Relaxed structures from a DFT study of these cases:
- a 2-atom Co cluster on bare wurtzite ZnO(10-10)
- a single Co adatom on bare wurtzite ZnO(10-10)
- a 3-atom Co cluster on bare wurtzite ZnO(10-10)
- a 4-atom Co cluster on bare wurtzite ZnO(10-10)
- a 5-atom Co cluster on bare wurtzite ZnO(10-10)
- a 6-atom Co cluster on bare wurtzite ZnO(10-10)

They can include metastable forms and reference structures, such as a clean host or a free molecule. Learned potentials proposed many of the starting structures, and made any amorphous part.

A slab (Co3O64Zn64, net moment 5 μB), relaxed in rev-vdW-DF2 with the first 64 atoms held:
131
Lattice="12.9027 0 0 0 10.3924 0 0 0 27.8" pbc="T T F"
O 1.607 1.972 2
O 4.833 1.972 2
O 8.059 1.972 2
O 11.284 1.972 2
O 1.607 7.168 2
O 4.833 7.168 2
O 8.059 7.168 2
O 11.284 7.168 2
Zn 1.607 0.163 2.344
Zn 4.833 0.163 2.344
Zn 8.059 0.163 2.344
Zn 11.284 0.163 2.344
Zn 1.607 5.359 2.344
Zn 4.833 5.359 2.344
Zn 8.059 5.359 2.344
Zn 11.284 5.359 2.344
Zn 3.22 2.578 2.815
Zn 6.446 2.578 2.815
Zn 9.671 2.578 2.815
Zn 12.897 2.578 2.815
Zn 3.22 7.774 2.815
Zn 6.446 7.774 2.815
Zn 9.671 7.774 2.815
Zn 12.897 7.774 2.815
O 3.22 4.541 2.964
O 6.446 4.541 2.964
O 9.671 4.541 2.964
O 12.897 4.541 2.964
O 3.22 9.737 2.964
O 6.446 9.737 2.964
O 9.671 9.737 2.964
O 12.897 9.737 2.964
O 3.22 1.941 4.765
O 6.446 1.941 4.765
O 9.671 1.941 4.765
O 12.897 1.941 4.765
O 3.22 7.137 4.765
O 6.446 7.137 4.765
O 9.671 7.137 4.765
O 12.897 7.137 4.765
Zn 3.22 5.179 4.878
Zn 6.446 5.179 4.878
Zn 9.671 5.179 4.878
Zn 12.897 5.179 4.878
Zn 3.22 10.376 4.878
Zn 6.446 10.376 4.878
Zn 9.671 10.376 4.878
Zn 12.897 10.376 4.878
Zn 1.607 2.556 5.675
Zn 4.833 2.556 5.675
Zn 8.059 2.556 5.675
Zn 11.284 2.556 5.675
Zn 1.607 7.752 5.675
Zn 4.833 7.752 5.675
Zn 8.059 7.752 5.675
Zn 11.284 7.752 5.675
O 1.607 4.53 5.758
O 4.833 4.53 5.758
O 8.059 4.53 5.758
O 11.284 4.53 5.758
O 1.607 9.726 5.758
O 4.833 9.726 5.758
O 8.059 9.726 5.758
O 11.284 9.726 5.758
O 1.596 1.945 7.587
O 4.844 1.946 7.587
O 8.062 1.932 7.586
O 11.281 1.932 7.586
O 1.605 7.127 7.566
O 4.835 7.127 7.566
O 8.036 7.138 7.606
O 11.307 7.138 7.606
Zn 1.608 5.157 7.656
Zn 4.832 5.156 7.656
Zn 8.059 5.157 7.67
Zn 11.284 5.157 7.67
Zn 1.584 10.346 7.658
Zn 4.856 10.346 7.658
Zn 8.063 10.328 7.673
Zn 11.28 10.328 7.673
Zn 3.22 2.509 8.515
Zn 6.456 2.553 8.517
Zn 9.671 2.57 8.508
Zn 12.887 2.553 8.517
Zn 9.671 7.747 8.52
Zn 3.22 7.823 8.482
O 0.006 4.533 8.636
O 3.22 4.492 8.618
O 6.434 4.533 8.636
O 9.671 4.546 8.637
Zn 0.038 7.76 8.574
Zn 6.401 7.76 8.574
O 6.45 9.738 8.619
O 9.671 9.724 8.623
O 12.893 9.738 8.619
O 3.22 9.796 8.575
O 3.22 7.18 10.301
O 9.671 1.922 10.438
Zn 3.22 5.253 10.431
O 3.22 1.899 10.467
O 6.453 1.901 10.45
O 12.89 1.902 10.45
Zn 6.511 5.202 10.542
Zn 12.832 5.202 10.541
O 9.672 7.127 10.469
O 0.053 7.151 10.495
O 6.387 7.151 10.495
Zn 9.672 5.155 10.623
Zn 3.22 10.232 10.564
Zn 0.021 10.277 10.601
Zn 6.419 10.276 10.602
Zn 9.671 10.331 10.593
Zn 8.063 2.714 11.125
Zn 11.28 2.714 11.125
Zn 8.03 7.929 11.128
Zn 11.313 7.93 11.128
Zn 1.599 2.62 11.153
Zn 4.841 2.619 11.153
O 1.58 4.497 11.482
O 4.86 4.496 11.481
O 8.049 4.54 11.48
O 11.295 4.539 11.48
O 1.618 9.702 11.456
O 4.822 9.702 11.457
O 8.06 9.758 11.466
O 11.283 9.759 11.465
Zn 1.713 7.793 11.552
Zn 4.727 7.793 11.553
Co 2.102 5.673 12.834
Co 4.339 5.671 12.834
Co 3.221 7.361 13.651

A slab (Co3O64Zn64, net moment 5.8 μB), relaxed in PBEsol with the first 64 atoms held:
131
Lattice="12.9027 0 0 0 10.3924 0 0 0 27.8" pbc="T T F"
O 1.607 1.972 2
O 4.833 1.972 2
O 8.059 1.972 2
O 11.284 1.972 2
O 1.607 7.168 2
O 4.833 7.168 2
O 8.059 7.168 2
O 11.284 7.168 2
Zn 1.607 0.163 2.344
Zn 4.833 0.163 2.344
Zn 8.059 0.163 2.344
Zn 11.284 0.163 2.344
Zn 1.607 5.359 2.344
Zn 4.833 5.359 2.344
Zn 8.059 5.359 2.344
Zn 11.284 5.359 2.344
Zn 3.22 2.578 2.815
Zn 6.446 2.578 2.815
Zn 9.671 2.578 2.815
Zn 12.897 2.578 2.815
Zn 3.22 7.774 2.815
Zn 6.446 7.774 2.815
Zn 9.671 7.774 2.815
Zn 12.897 7.774 2.815
O 3.22 4.541 2.964
O 6.446 4.541 2.964
O 9.671 4.541 2.964
O 12.897 4.541 2.964
O 3.22 9.737 2.964
O 6.446 9.737 2.964
O 9.671 9.737 2.964
O 12.897 9.737 2.964
O 3.22 1.941 4.765
O 6.446 1.941 4.765
O 9.671 1.941 4.765
O 12.897 1.941 4.765
O 3.22 7.137 4.765
O 6.446 7.137 4.765
O 9.671 7.137 4.765
O 12.897 7.137 4.765
Zn 3.22 5.179 4.878
Zn 6.446 5.179 4.878
Zn 9.671 5.179 4.878
Zn 12.897 5.179 4.878
Zn 3.22 10.376 4.878
Zn 6.446 10.376 4.878
Zn 9.671 10.376 4.878
Zn 12.897 10.376 4.878
Zn 1.607 2.556 5.675
Zn 4.833 2.556 5.675
Zn 8.059 2.556 5.675
Zn 11.284 2.556 5.675
Zn 1.607 7.752 5.675
Zn 4.833 7.752 5.675
Zn 8.059 7.752 5.675
Zn 11.284 7.752 5.675
O 1.607 4.53 5.758
O 4.833 4.53 5.758
O 8.059 4.53 5.758
O 11.284 4.53 5.758
O 1.607 9.726 5.758
O 4.833 9.726 5.758
O 8.059 9.726 5.758
O 11.284 9.726 5.758
O 1.629 7.118 7.55
O 8.035 7.116 7.544
O 1.601 1.936 7.581
O 4.832 1.923 7.572
O 8.062 1.938 7.581
O 11.285 1.947 7.574
Zn 1.609 5.143 7.641
Zn 8.056 5.144 7.641
Zn 11.284 5.161 7.628
O 4.839 7.123 7.575
O 11.289 7.135 7.553
Zn 1.614 10.352 7.646
Zn 8.045 10.356 7.642
Zn 11.287 10.372 7.623
Zn 4.834 5.146 7.65
Zn 4.832 10.335 7.651
Zn 9.649 7.834 8.343
Zn 0.017 7.828 8.362
Zn 3.224 2.579 8.455
Zn 6.44 2.58 8.457
Zn 9.674 2.557 8.472
Zn 12.894 2.556 8.477
Zn 3.228 7.762 8.463
Zn 6.448 7.762 8.476
O 3.214 4.54 8.588
O 6.452 4.541 8.591
O 9.689 4.521 8.583
O 12.879 4.522 8.585
O 3.213 9.726 8.584
O 6.451 9.727 8.585
O 9.685 9.786 8.594
O 12.88 9.78 8.607
O 0.08 7.142 10.228
O 9.591 7.143 10.19
O 3.218 1.928 10.381
O 6.448 1.925 10.381
O 9.725 1.968 10.44
O 12.84 1.964 10.446
Zn 0.087 5.202 10.449
Zn 9.576 5.209 10.443
O 3.222 7.129 10.396
O 6.471 7.136 10.41
Zn 3.22 5.164 10.543
Zn 6.448 5.17 10.545
Zn 3.217 10.357 10.533
Zn 6.45 10.352 10.535
Zn 9.685 10.376 10.522
Zn 12.871 10.371 10.545
Zn 11.284 7.714 10.88
Zn 1.615 2.741 10.997
Zn 8.049 2.744 10.994
Zn 4.834 2.762 10.979
Zn 1.621 7.997 10.982
Zn 4.843 7.957 10.988
Zn 8.085 7.987 11.019
Zn 11.282 2.874 11.057
O 1.598 4.548 11.387
O 8.07 4.55 11.387
O 4.835 4.563 11.371
O 1.581 9.797 11.384
O 4.832 9.763 11.365
O 8.084 9.798 11.387
O 11.286 4.727 11.482
O 11.271 9.665 11.484
Co 11.173 6.102 12.768
Co 11.082 8.582 13.031
Co 10.36 7.185 14.379

A slab (Co3O64Zn64, net moment 5.3 μB), relaxed in rev-vdW-DF2 with the first 64 atoms held:
131
Lattice="12.9027 0 0 0 10.3924 0 0 0 27.8" pbc="T T F"
O 1.607 1.972 2
O 4.833 1.972 2
O 8.059 1.972 2
O 11.284 1.972 2
O 1.607 7.168 2
O 4.833 7.168 2
O 8.059 7.168 2
O 11.284 7.168 2
Zn 1.607 0.163 2.344
Zn 4.833 0.163 2.344
Zn 8.059 0.163 2.344
Zn 11.284 0.163 2.344
Zn 1.607 5.359 2.344
Zn 4.833 5.359 2.344
Zn 8.059 5.359 2.344
Zn 11.284 5.359 2.344
Zn 3.22 2.578 2.815
Zn 6.446 2.578 2.815
Zn 9.671 2.578 2.815
Zn 12.897 2.578 2.815
Zn 3.22 7.774 2.815
Zn 6.446 7.774 2.815
Zn 9.671 7.774 2.815
Zn 12.897 7.774 2.815
O 3.22 4.541 2.964
O 6.446 4.541 2.964
O 9.671 4.541 2.964
O 12.897 4.541 2.964
O 3.22 9.737 2.964
O 6.446 9.737 2.964
O 9.671 9.737 2.964
O 12.897 9.737 2.964
O 3.22 1.941 4.765
O 6.446 1.941 4.765
O 9.671 1.941 4.765
O 12.897 1.941 4.765
O 3.22 7.137 4.765
O 6.446 7.137 4.765
O 9.671 7.137 4.765
O 12.897 7.137 4.765
Zn 3.22 5.179 4.878
Zn 6.446 5.179 4.878
Zn 9.671 5.179 4.878
Zn 12.897 5.179 4.878
Zn 3.22 10.376 4.878
Zn 6.446 10.376 4.878
Zn 9.671 10.376 4.878
Zn 12.897 10.376 4.878
Zn 1.607 2.556 5.675
Zn 4.833 2.556 5.675
Zn 8.059 2.556 5.675
Zn 11.284 2.556 5.675
Zn 1.607 7.752 5.675
Zn 4.833 7.752 5.675
Zn 8.059 7.752 5.675
Zn 11.284 7.752 5.675
O 1.607 4.53 5.758
O 4.833 4.53 5.758
O 8.059 4.53 5.758
O 11.284 4.53 5.758
O 1.607 9.726 5.758
O 4.833 9.726 5.758
O 8.059 9.726 5.758
O 11.284 9.726 5.758
O 8.031 7.11 7.55
O 1.593 1.934 7.603
O 4.826 1.921 7.587
O 8.047 1.942 7.594
O 11.293 1.948 7.587
O 1.639 7.122 7.575
O 4.877 7.135 7.613
O 11.303 7.135 7.565
Zn 11.305 10.362 7.645
Zn 1.607 5.136 7.673
Zn 8.048 5.134 7.665
Zn 4.842 5.15 7.68
Zn 11.286 5.154 7.659
Zn 1.602 10.338 7.683
Zn 4.829 10.317 7.68
Zn 8.022 10.348 7.662
Zn 0.021 7.803 8.441
Zn 9.642 7.821 8.392
Zn 9.67 2.531 8.513
Zn 12.89 2.539 8.548
Zn 3.22 2.564 8.511
Zn 6.429 2.567 8.52
Zn 3.253 7.743 8.523
O 3.218 4.539 8.638
O 9.684 4.505 8.609
O 12.882 4.519 8.647
Zn 6.499 7.732 8.614
O 3.204 9.721 8.635
O 6.441 9.713 8.63
O 9.682 9.789 8.586
O 6.451 4.542 8.658
O 12.874 9.77 8.683
O 9.606 7.152 10.211
O 0.107 7.127 10.329
O 3.209 1.92 10.448
O 6.427 1.885 10.438
O 9.72 1.927 10.473
O 12.815 1.94 10.527
Zn 0.068 5.172 10.549
Zn 9.539 5.223 10.469
O 3.261 7.12 10.472
Zn 9.655 10.311 10.523
Zn 3.224 5.143 10.619
Zn 6.466 5.174 10.646
O 6.572 7.147 10.559
Zn 3.209 10.335 10.604
Zn 6.452 10.282 10.609
Zn 12.816 10.329 10.673
Zn 11.309 7.661 11.012
Zn 1.595 2.691 11.138
Zn 4.835 2.725 11.117
Zn 8.041 2.657 11.114
Zn 4.91 7.902 11.145
Zn 1.661 7.969 11.117
Zn 11.242 2.833 11.194
O 1.599 4.522 11.486
O 4.842 4.546 11.479
O 8.085 4.483 11.477
Zn 8.233 7.845 11.544
O 4.812 9.735 11.468
O 1.564 9.786 11.487
O 8.083 9.765 11.45
O 11.264 4.702 11.57
O 11.198 9.614 11.595
Co 10.739 6.041 12.826
Co 10.415 8.525 13.01
Co 9.092 7.026 13.761

A slab (Co4O64Zn64, net moment 8.5 μB), relaxed in r2SCAN+rVV10 with the first 64 atoms held:
132
Lattice="12.9027 0 0 0 10.3924 0 0 0 27.8" pbc="T T F"
O 1.607 1.972 2
O 4.833 1.972 2
O 8.059 1.972 2
O 11.284 1.972 2
O 1.607 7.168 2
O 4.833 7.168 2
O 8.059 7.168 2
O 11.284 7.168 2
Zn 1.607 0.163 2.344
Zn 4.833 0.163 2.344
Zn 8.059 0.163 2.344
Zn 11.284 0.163 2.344
Zn 1.607 5.359 2.344
Zn 4.833 5.359 2.344
Zn 8.059 5.359 2.344
Zn 11.284 5.359 2.344
Zn 3.22 2.578 2.815
Zn 6.446 2.578 2.815
Zn 9.671 2.578 2.815
Zn 12.897 2.578 2.815
Zn 3.22 7.774 2.815
Zn 6.446 7.774 2.815
Zn 9.671 7.774 2.815
Zn 12.897 7.774 2.815
O 3.22 4.541 2.964
O 6.446 4.541 2.964
O 9.671 4.541 2.964
O 12.897 4.541 2.964
O 3.22 9.737 2.964
O 6.446 9.737 2.964
O 9.671 9.737 2.964
O 12.897 9.737 2.964
O 3.22 1.941 4.765
O 6.446 1.941 4.765
O 9.671 1.941 4.765
O 12.897 1.941 4.765
O 3.22 7.137 4.765
O 6.446 7.137 4.765
O 9.671 7.137 4.765
O 12.897 7.137 4.765
Zn 3.22 5.179 4.878
Zn 6.446 5.179 4.878
Zn 9.671 5.179 4.878
Zn 12.897 5.179 4.878
Zn 3.22 10.376 4.878
Zn 6.446 10.376 4.878
Zn 9.671 10.376 4.878
Zn 12.897 10.376 4.878
Zn 1.607 2.556 5.675
Zn 4.833 2.556 5.675
Zn 8.059 2.556 5.675
Zn 11.284 2.556 5.675
Zn 1.607 7.752 5.675
Zn 4.833 7.752 5.675
Zn 8.059 7.752 5.675
Zn 11.284 7.752 5.675
O 1.607 4.53 5.758
O 4.833 4.53 5.758
O 8.059 4.53 5.758
O 11.284 4.53 5.758
O 1.607 9.726 5.758
O 4.833 9.726 5.758
O 8.059 9.726 5.758
O 11.284 9.726 5.758
O 1.643 1.934 7.56
O 4.826 1.94 7.58
O 8.066 1.94 7.58
O 11.249 1.934 7.56
Zn 1.663 5.188 7.587
Zn 11.229 5.188 7.587
O 1.617 7.148 7.558
O 4.804 7.147 7.6
O 8.088 7.147 7.6
O 11.275 7.148 7.559
Zn 4.843 10.348 7.638
Zn 8.05 10.347 7.638
Zn 1.649 10.358 7.611
Zn 11.242 10.358 7.61
Zn 4.825 5.169 7.653
Zn 8.065 5.17 7.653
O 12.897 4.46 8.344
Zn 12.898 2.499 8.397
Zn 6.445 2.59 8.448
Zn 12.898 7.845 8.405
Zn 3.225 2.606 8.469
Zn 9.666 2.604 8.468
Zn 3.182 7.769 8.544
Zn 6.446 7.773 8.459
Zn 9.71 7.771 8.543
O 12.897 9.801 8.504
O 3.199 4.568 8.624
O 6.445 4.553 8.575
O 9.691 4.567 8.622
O 3.226 9.742 8.574
O 6.446 9.741 8.578
O 9.667 9.743 8.576
Zn 12.9 5.239 10.049
O 12.9 7.175 10.227
O 12.895 1.941 10.344
O 3.177 1.976 10.411
O 6.446 1.95 10.379
O 9.717 1.974 10.412
O 6.446 7.161 10.4
Zn 12.893 10.351 10.376
Zn 6.444 5.19 10.523
O 3.131 7.183 10.474
O 9.758 7.182 10.472
Zn 3.267 10.385 10.457
Zn 6.447 10.364 10.524
Zn 9.632 10.382 10.463
Zn 3.172 5.223 10.561
Zn 9.713 5.224 10.557
Zn 1.569 2.795 11.032
Zn 4.832 2.775 10.981
Zn 8.06 2.773 10.98
Zn 11.322 2.807 11.02
Zn 4.802 7.946 11.01
Zn 8.088 7.947 11.011
O 4.799 4.589 11.33
O 8.089 4.587 11.329
O 1.631 9.723 11.284
O 11.264 9.714 11.29
O 1.429 4.65 11.37
O 11.456 4.66 11.365
O 4.825 9.77 11.353
O 8.067 9.771 11.354
Zn 1.497 7.69 11.483
Zn 11.395 7.682 11.476
Co -0.001 5.738 12.409
Co 1.05 9.834 13.042
Co 11.863 9.732 13.056
Co 0.009 7.694 13.548

A slab (Co4O64Zn64, net moment 7.9 μB), relaxed in r2SCAN+rVV10 with the first 64 atoms held:
132
Lattice="12.9027 0 0 0 10.3924 0 0 0 27.8" pbc="T T F"
O 1.607 1.972 2
O 4.833 1.972 2
O 8.059 1.972 2
O 11.284 1.972 2
O 1.607 7.168 2
O 4.833 7.168 2
O 8.059 7.168 2
O 11.284 7.168 2
Zn 1.607 0.163 2.344
Zn 4.833 0.163 2.344
Zn 8.059 0.163 2.344
Zn 11.284 0.163 2.344
Zn 1.607 5.359 2.344
Zn 4.833 5.359 2.344
Zn 8.059 5.359 2.344
Zn 11.284 5.359 2.344
Zn 3.22 2.578 2.815
Zn 6.446 2.578 2.815
Zn 9.671 2.578 2.815
Zn 12.897 2.578 2.815
Zn 3.22 7.774 2.815
Zn 6.446 7.774 2.815
Zn 9.671 7.774 2.815
Zn 12.897 7.774 2.815
O 3.22 4.541 2.964
O 6.446 4.541 2.964
O 9.671 4.541 2.964
O 12.897 4.541 2.964
O 3.22 9.737 2.964
O 6.446 9.737 2.964
O 9.671 9.737 2.964
O 12.897 9.737 2.964
O 3.22 1.941 4.765
O 6.446 1.941 4.765
O 9.671 1.941 4.765
O 12.897 1.941 4.765
O 3.22 7.137 4.765
O 6.446 7.137 4.765
O 9.671 7.137 4.765
O 12.897 7.137 4.765
Zn 3.22 5.179 4.878
Zn 6.446 5.179 4.878
Zn 9.671 5.179 4.878
Zn 12.897 5.179 4.878
Zn 3.22 10.376 4.878
Zn 6.446 10.376 4.878
Zn 9.671 10.376 4.878
Zn 12.897 10.376 4.878
Zn 1.607 2.556 5.675
Zn 4.833 2.556 5.675
Zn 8.059 2.556 5.675
Zn 11.284 2.556 5.675
Zn 1.607 7.752 5.675
Zn 4.833 7.752 5.675
Zn 8.059 7.752 5.675
Zn 11.284 7.752 5.675
O 1.607 4.53 5.758
O 4.833 4.53 5.758
O 8.059 4.53 5.758
O 11.284 4.53 5.758
O 1.607 9.726 5.758
O 4.833 9.726 5.758
O 8.059 9.726 5.758
O 11.284 9.726 5.758
O 8.041 7.123 7.54
O 11.303 7.124 7.533
O 1.609 1.932 7.573
O 4.84 1.922 7.575
O 8.057 1.944 7.568
O 11.3 1.947 7.571
Zn 4.825 5.144 7.637
Zn 1.595 5.159 7.644
Zn 8.054 5.157 7.621
Zn 11.289 5.164 7.62
O 1.571 7.131 7.581
O 4.806 7.116 7.556
Zn 1.623 10.34 7.646
Zn 8.038 10.368 7.616
Zn 11.318 10.366 7.625
Zn 4.851 10.335 7.656
Zn 9.684 7.86 8.322
Zn 3.224 2.583 8.444
Zn 6.426 7.803 8.381
Zn 6.447 2.531 8.475
Zn 9.678 2.522 8.455
Zn 0.006 2.577 8.465
O 9.671 4.487 8.546
Zn 3.193 7.75 8.458
Zn 12.859 7.79 8.499
O 9.667 9.812 8.537
O 3.213 4.544 8.579
O 6.458 4.5 8.565
O 12.872 4.545 8.601
O 3.239 9.716 8.568
O 0.002 9.755 8.573
O 6.481 9.753 8.629
O 9.686 7.154 10.116
Zn 9.703 5.244 10.326
O 6.335 7.115 10.259
O 3.228 1.925 10.361
O 6.513 1.89 10.432
O 9.667 1.98 10.434
O 12.874 1.963 10.403
Zn 6.328 5.171 10.422
O 3.18 7.123 10.395
O 12.828 7.178 10.409
Zn 0.044 5.236 10.483
Zn 3.208 5.155 10.536
Zn 9.701 10.349 10.451
Zn 3.259 10.352 10.502
Zn 12.884 10.351 10.521
Zn 6.578 10.288 10.603
Zn 8.006 7.679 10.945
Zn 1.623 2.733 10.995
Zn 4.853 2.681 10.998
Zn 8.061 2.796 11.036
Zn 11.294 2.766 11.05
Zn 1.559 7.974 10.995
Zn 4.781 7.975 10.985
Zn 11.185 7.867 11.32
O 1.628 9.79 11.321
O 11.27 9.763 11.345
O 1.583 4.546 11.361
O 4.825 4.5 11.357
O 8.037 4.661 11.395
O 4.897 9.779 11.35
O 11.27 4.64 11.457
O 8.223 9.564 11.506
Co 8.44 5.923 12.742
Co 10.746 5.889 12.797
Co 9.169 8.396 12.87
Co 9.616 6.891 14.399

A slab (Co4O64Zn64, net moment 10 μB), relaxed in r2SCAN+rVV10 with the first 64 atoms held:
132
Lattice="12.9027 0 0 0 10.3924 0 0 0 27.8" pbc="T T F"
O 1.607 1.972 2
O 4.833 1.972 2
O 8.059 1.972 2
O 11.284 1.972 2
O 1.607 7.168 2
O 4.833 7.168 2
O 8.059 7.168 2
O 11.284 7.168 2
Zn 1.607 0.163 2.344
Zn 4.833 0.163 2.344
Zn 8.059 0.163 2.344
Zn 11.284 0.163 2.344
Zn 1.607 5.359 2.344
Zn 4.833 5.359 2.344
Zn 8.059 5.359 2.344
Zn 11.284 5.359 2.344
Zn 3.22 2.578 2.815
Zn 6.446 2.578 2.815
Zn 9.671 2.578 2.815
Zn 12.897 2.578 2.815
Zn 3.22 7.774 2.815
Zn 6.446 7.774 2.815
Zn 9.671 7.774 2.815
Zn 12.897 7.774 2.815
O 3.22 4.541 2.964
O 6.446 4.541 2.964
O 9.671 4.541 2.964
O 12.897 4.541 2.964
O 3.22 9.737 2.964
O 6.446 9.737 2.964
O 9.671 9.737 2.964
O 12.897 9.737 2.964
O 3.22 1.941 4.765
O 6.446 1.941 4.765
O 9.671 1.941 4.765
O 12.897 1.941 4.765
O 3.22 7.137 4.765
O 6.446 7.137 4.765
O 9.671 7.137 4.765
O 12.897 7.137 4.765
Zn 3.22 5.179 4.878
Zn 6.446 5.179 4.878
Zn 9.671 5.179 4.878
Zn 12.897 5.179 4.878
Zn 3.22 10.376 4.878
Zn 6.446 10.376 4.878
Zn 9.671 10.376 4.878
Zn 12.897 10.376 4.878
Zn 1.607 2.556 5.675
Zn 4.833 2.556 5.675
Zn 8.059 2.556 5.675
Zn 11.284 2.556 5.675
Zn 1.607 7.752 5.675
Zn 4.833 7.752 5.675
Zn 8.059 7.752 5.675
Zn 11.284 7.752 5.675
O 1.607 4.53 5.758
O 4.833 4.53 5.758
O 8.059 4.53 5.758
O 11.284 4.53 5.758
O 1.607 9.726 5.758
O 4.833 9.726 5.758
O 8.059 9.726 5.758
O 11.284 9.726 5.758
O 1.616 7.133 7.548
O 11.274 7.133 7.547
O 4.835 1.923 7.564
O 8.056 1.923 7.563
O 1.627 1.951 7.563
O 11.265 1.952 7.562
Zn 1.627 5.177 7.619
Zn 4.834 5.171 7.642
Zn 8.057 5.172 7.64
Zn 11.265 5.178 7.618
O 4.805 7.145 7.592
O 8.085 7.146 7.59
Zn 1.665 10.369 7.6
Zn 11.227 10.369 7.6
Zn 4.833 10.33 7.657
Zn 8.058 10.331 7.657
Zn 6.446 2.577 8.446
Zn 12.898 2.592 8.386
O 12.897 9.748 8.379
Zn 3.241 2.575 8.46
Zn 9.651 2.572 8.459
O 12.897 4.542 8.525
Zn 3.171 7.779 8.526
Zn 6.445 7.761 8.464
Zn 9.719 7.782 8.523
Zn 12.896 7.781 8.453
O 3.214 4.54 8.578
O 6.446 4.542 8.567
O 9.678 4.539 8.577
O 3.211 9.746 8.595
O 6.446 9.725 8.573
O 9.68 9.749 8.595
Zn 12.898 10.338 10.193
O 12.898 1.937 10.299
Zn 12.899 5.291 10.338
O 12.893 7.209 10.282
O 3.224 1.898 10.375
O 6.446 1.929 10.365
O 9.667 1.9 10.374
O 6.445 7.135 10.397
O 3.139 7.19 10.441
O 9.748 7.19 10.436
Zn 3.26 5.238 10.467
Zn 6.446 5.166 10.525
Zn 9.63 5.239 10.46
Zn 6.447 10.346 10.524
Zn 3.167 10.294 10.552
Zn 9.723 10.297 10.553
Zn 1.609 2.66 10.973
Zn 4.833 2.736 10.985
Zn 8.058 2.738 10.987
Zn 11.285 2.658 10.97
Zn 4.81 7.932 11.015
Zn 8.08 7.934 11.018
O 1.599 4.512 11.301
O 11.295 4.512 11.299
O 4.814 4.551 11.33
O 8.078 4.553 11.33
O 1.474 9.785 11.345
O 4.816 9.757 11.338
O 8.076 9.758 11.34
O 11.417 9.789 11.35
Zn 11.344 7.733 11.548
Zn 1.541 7.727 11.552
Co 12.896 9.408 12.637
Co 1.149 5.519 12.856
Co 11.7 5.522 12.854
Co 12.887 7.381 13.576

A slab (Co4O64Zn64, net moment 8 μB), relaxed in r2SCAN+rVV10 with the first 64 atoms held:
132
Lattice="12.9027 0 0 0 10.3924 0 0 0 27.8" pbc="T T F"
O 1.607 1.972 2
O 4.833 1.972 2
O 8.059 1.972 2
O 11.284 1.972 2
O 1.607 7.168 2
O 4.833 7.168 2
O 8.059 7.168 2
O 11.284 7.168 2
Zn 1.607 0.163 2.344
Zn 4.833 0.163 2.344
Zn 8.059 0.163 2.344
Zn 11.284 0.163 2.344
Zn 1.607 5.359 2.344
Zn 4.833 5.359 2.344
Zn 8.059 5.359 2.344
Zn 11.284 5.359 2.344
Zn 3.22 2.578 2.815
Zn 6.446 2.578 2.815
Zn 9.671 2.578 2.815
Zn 12.897 2.578 2.815
Zn 3.22 7.774 2.815
Zn 6.446 7.774 2.815
Zn 9.671 7.774 2.815
Zn 12.897 7.774 2.815
O 3.22 4.541 2.964
O 6.446 4.541 2.964
O 9.671 4.541 2.964
O 12.897 4.541 2.964
O 3.22 9.737 2.964
O 6.446 9.737 2.964
O 9.671 9.737 2.964
O 12.897 9.737 2.964
O 3.22 1.941 4.765
O 6.446 1.941 4.765
O 9.671 1.941 4.765
O 12.897 1.941 4.765
O 3.22 7.137 4.765
O 6.446 7.137 4.765
O 9.671 7.137 4.765
O 12.897 7.137 4.765
Zn 3.22 5.179 4.878
Zn 6.446 5.179 4.878
Zn 9.671 5.179 4.878
Zn 12.897 5.179 4.878
Zn 3.22 10.376 4.878
Zn 6.446 10.376 4.878
Zn 9.671 10.376 4.878
Zn 12.897 10.376 4.878
Zn 1.607 2.556 5.675
Zn 4.833 2.556 5.675
Zn 8.059 2.556 5.675
Zn 11.284 2.556 5.675
Zn 1.607 7.752 5.675
Zn 4.833 7.752 5.675
Zn 8.059 7.752 5.675
Zn 11.284 7.752 5.675
O 1.607 4.53 5.758
O 4.833 4.53 5.758
O 8.059 4.53 5.758
O 11.284 4.53 5.758
O 1.607 9.726 5.758
O 4.833 9.726 5.758
O 8.059 9.726 5.758
O 11.284 9.726 5.758
O 1.62 1.932 7.545
O 11.27 1.933 7.545
O 4.806 1.949 7.591
O 8.085 1.951 7.592
Zn 1.663 5.178 7.6
Zn 11.23 5.179 7.599
O 4.833 7.122 7.567
O 8.058 7.122 7.567
O 1.624 7.15 7.568
O 11.27 7.151 7.569
Zn 1.621 10.366 7.622
Zn 4.834 10.366 7.637
Zn 8.053 10.368 7.634
Zn 11.27 10.368 7.619
Zn 4.833 5.138 7.655
Zn 8.059 5.138 7.655
Zn 12.897 2.592 8.417
O 12.897 4.56 8.4
Zn 6.445 7.774 8.448
Zn 12.9 7.784 8.407
Zn 3.175 2.585 8.519
Zn 6.444 2.571 8.457
Zn 9.716 2.59 8.515
Zn 3.237 7.771 8.467
Zn 9.654 7.769 8.463
O 12.895 9.735 8.543
O 6.447 4.533 8.576
O 3.211 4.552 8.597
O 9.683 4.556 8.6
O 3.215 9.738 8.576
O 6.446 9.74 8.566
O 9.674 9.736 8.569
O 12.892 2.001 10.243
Zn 12.898 5.161 10.211
O 0 7.145 10.336
Zn 9.604 0.044 10.439
Zn 12.889 0.073 10.36
O 6.445 1.942 10.391
O 3.145 1.993 10.438
O 9.745 1.998 10.435
O 3.221 7.102 10.387
O 6.448 7.128 10.369
O 9.671 7.101 10.385
Zn 3.282 0.038 10.459
Zn 3.18 5.111 10.547
Zn 6.448 5.156 10.525
Zn 6.446 10.365 10.518
Zn 9.717 5.111 10.551
Zn 4.812 2.743 11.009
Zn 8.074 2.745 11.006
Zn 1.615 7.869 11.021
Zn 4.835 7.935 10.994
Zn 8.059 7.938 10.992
Zn 11.282 7.864 11.005
O 4.82 4.563 11.345
O 8.077 4.564 11.348
O 1.638 9.727 11.317
O 11.246 9.723 11.316
O 4.827 9.751 11.337
O 8.071 9.754 11.337
O 1.491 4.575 11.354
O 11.406 4.576 11.366
Zn 1.519 2.537 11.478
Zn 11.376 2.537 11.474
Co 0.004 4.229 12.611
Co 1.038 0.387 12.771
Co 11.63 0.385 12.832
Co 12.889 2.209 13.594
